SiAs$_4$Se$_8$ (P-4, no. 81), scheme: MBD, parts: layers | HSE06+TS (on r²SCAN+rVV10's structures) | exfoliation energy in HSE06+TS: 11.8 meV/Å²